formula; system; functional; remark; log₁₀ of the rate coefficient in cm³ molecule⁻¹ s⁻¹ at 100 °C in the high-pressure limit; log₁₀ of the rate coefficient in cm³ molecule⁻¹ s⁻¹ at 200 °C in the high-pressure limit; log₁₀ of the rate coefficient in cm³ molecule⁻¹ s⁻¹ at 300 °C in the high-pressure limit; log₁₀ of the rate coefficient in cm³ molecule⁻¹ s⁻¹ at 400 °C in the high-pressure limit
protonolysis reaction SiH2Cl2(g) + HI(g) → SiHCl2I(g) + H2(g); -; transition-state theory with Eckart tunneling on ωB97M-V//ωB97X-D3(BJ); this method missed its lab check on rates; -35.8; -30.9; -27.7; -25.4
gas-phase ligand exchange Pt(MeCp)(CH3)3 + SiH2Cl2 → Pt(MeCp)(CH3)2Cl + SiH2ClCH3; -; transition-state theory with Eckart tunneling on r2SCAN-D4//ωB97X-D3(BJ); "not checked against measurements; part of the path wasn't followed, so the barrier may be higher"; -38.1; -33.4; -30.3; -28.1
gas-phase ligand exchange Cu(iPr-amd) + AlH(CH3)2 → CuH + Al(iPr-amd)(CH3)2; iPr-amd: N,N'-diisopropylacetamidinate; transition-state theory with Eckart tunneling on r2SCAN-D4//ωB97X-D3(BJ); "not checked against measurements; in ωB97M-V at 300 °C it's limited by collisions, so only an upper bound; overstated, as the saddle lies below the reactants"; -9.5; -9.4; -9.4; -9.4
the gas-phase ligand exchange AlF3 + SiCl4 → AlClF2 + SiCl3F; -; transition-state theory with Eckart tunneling on r2SCAN-D4//ωB97X-D3(BJ); not checked against measurements; -14.6; -14.5; -14.4; -14.3
the gas-phase reaction RuO4 + Si(NH2)(OSiH3)3 → RuO3(NHSi(OSiH3)3)(OH); "second reactant: a molecular model of an amino group on oxide; surface modeled: silicon oxynitride"; transition-state theory with Eckart tunneling on PBE0-D3(BJ)//ωB97X-D3(BJ); "not checked against measurements; spin-contaminated; part of the path wasn't followed, so the barrier may be higher"; -31.6; -28.3; -26.1; -24.4
the gas-phase reaction MoH2Cp2 + HOSiH2OSiH2OH → MoH(OSiH2OSiH2OH)Cp2 + H2; "second reactant: a molecular model of a pair of neighbouring silanols; surface modeled: silica"; transition-state theory with Eckart tunneling on PBE0-D3(BJ)//ωB97X-D3(BJ); "not checked against measurements; a proton relay through the neighboring OH wasn't searched, and can be far lower"; -36.8; -32.4; -29.5; -27.4
the gas-phase abstraction AlH(CH3)2 + H → AlH(CH2)(CH3) + H2; -; transition-state theory with Eckart tunneling on PBE0-D3(BJ)//ωB97X-D3(BJ); -; -12.8; -12.4; -12.0; -11.7
the gas-phase oxidative addition Ru(chd)(CO)2 + NH3 → RuH(NH2)(chd)(CO)2; chd: 1,3-cyclohexadiene; transition-state theory with Eckart tunneling on ωB97M-V//ωB97X-D3(BJ); "this method missed its lab check on rates; part of the path wasn't followed, so the barrier may be higher; may be far slower at low pressure"; -26.8; -24.1; -22.2; -20.9
the gas-phase reaction C6H5NH2 + Si(OH)3(Si(OH)3) → SiH(OH)3 + Si(OH)3(NHC6H5); "second reactant: a molecular model of an oxygen vacancy, which is an Si-Si bond; surface modeled: silica"; transition-state theory with Eckart tunneling on PBE0-D3(BJ)//ωB97X-D3(BJ); "not checked against measurements; another path may be far faster"; -31.7; -28.6; -26.6; -25.2
the gas-phase reaction Si(CH3)3(NHSi(CH3)3) + B(OH)(OSiH3)2 → Si(CH3)3(OB(OSiH3)2) + Si(CH3)3(NH2); "second reactant: a molecular model of boron's hydroxyl; surface modeled: silica"; transition-state theory with Eckart tunneling on PBE0-D3(BJ)//ωB97X-D3(BJ); not checked against measurements; -27.1; -25.0; -23.6; -22.6
gas-phase reaction Hf(MeCp)2(CH3)2 + cyclo[CH2SiH2CH2SiH2] → Hf(CH2SiH2CH2SiH2CH3)(MeCp)2(CH3); "second reactant: a molecular model of a carbosilane ring of two Si; surface modeled: a low-k organosilicate"; transition-state theory with Eckart tunneling on r2SCAN-D4//ωB97X-D3(BJ); "not checked against measurements; another of the model's groups binds in the highest saddle, which may lie too low"; -40.2; -35.4; -32.3; -30.0
gas-phase reaction CH3C(O)OH + Si(NH2)4 → NH3 + Si(NH2)3(OC(O)(CH3)); "second reactant: a molecular model of an amino group; surface modeled: silicon nitride"; transition-state theory with Eckart tunneling on PW6B95-D3(BJ)//ωB97X-D3(BJ); "not checked against measurements; overstated, as the saddle lies below the reactants"; -13.1; -13.5; -13.7; -13.9
gas-phase oxygen atom transfer (OAT) reaction of RhCl(CO) with N2O forming RhOCl(CO) and N2; -; transition-state theory with Eckart tunneling on ωB97M-V//ωB97X-D3(BJ); this method missed its lab check on rates; -25.8; -23.0; -21.1; -19.8
abstraction reaction RhCl(CO)2 + SiCl3 → Rh(CO)2 + SiCl4 in the gas phase; -; transition-state theory with Eckart tunneling on r2SCAN-D4//ωB97X-D3(BJ); "not checked against measurements; in ωB97M-V at 300 °C it's limited by collisions, so only an upper bound; part of the path wasn't followed, so the barrier may be higher; overstated, as the saddle lies below the reactants"; -9.6; -9.6; -9.5; -9.5
protonolysis reaction WCl5(g) + HI(g) → WCl4I(g) + HCl(g); -; transition-state theory with Eckart tunneling on ωB97M-V//ωB97X-D3(BJ); "this method missed its lab check on rates; strong spin-orbit coupling is left out"; -16.8; -16.1; -15.5; -15.1
gas-phase ligand exchange Rh(acac)(cod) + Si2H6 → RhH(cod) + CH3C(O)CHC(CH3)OSiH2SiH3; acac: acetylacetonate, cod: 1,5-cyclooctadiene; transition-state theory with Eckart tunneling on PW6B95-D3(BJ)//ωB97X-D3(BJ); not checked against measurements; -27.4; -23.4; -21.7; -20.6